First-principles data

P41212 TeO2(110) on Fd-3m Si(111) / r2SCAN+rVV10 with HSE06 band edges / valence band offset Ev(film) − Ev(substrate): -2.25 eV / conduction band offset Ec(film) − Ec(substrate): 0.756 eV